Simulation summary

| Compound | Case | Method | Remark | Result |
|---|---|---|---|---|
| free-standing (112) slab of tetragonal (P42/nmc) Hf0.5Zr0.5O2 with 8 cation layers | indexed using lattice parameters 3.6, 3.6 and 5.2 Å, alternating planes of hafnium and zirconium, uptake of 1 HF per 37 Å² cell on each face | PBEsol on r2SCAN+rVV10 geometries | not checked against measurements; it may have no barrier to the lower form; rough, as the bare film leaves this phase; only metastable | ΔE_ads per HF vs. the bare slab (exothermic if negative) -2.293 eV |
| polar o-phase (Pca21) HfO2 (011) film with 8 layers of metal ions and vacuum on both sides | [001] polar axis, oxygen replaced with nitrogen on the positive face and with fluorine on the negative, 1 per face per 37 Å² cell | LDA on r2SCAN+rVV10 geometries | not checked against measurements; rough, as the bare film leaves this phase | energy change from the bare film (per pair of charges put on the faces, taking up HF and NH3 and giving off H2O, negative if favorable) 1.622 eV |
| polar o-phase (Pca21) ZrO2 (011) film with 4 layers of metal ions and vacuum on both sides | polar axis [001], positive face: F⁻ added, negative face: O → F, 1 each per 38 Å² | r2SCAN+rVV10 | not checked against measurements; rough, as the bare film leaves this phase | total-energy change from the pristine slab per charge pair introduced at the surfaces, with HF as reactant and H2O as product (negative = exothermic) -1.843 eV |
| a free-standing (0001) film of 4 cation layers cut from wurtzite (P63mc) GaN | 2×2 cell, with 3 × (F⁻ added on the positive face and H⁺ added on the negative face) per 35 Å² cell | PBEsol on r2SCAN+rVV10 geometries | not checked against measurements; rough, as the bare film leaves this phase | energy of reaction of the pristine film with HF, per charge pair formed on its faces (negative if exothermic) -3.106 eV |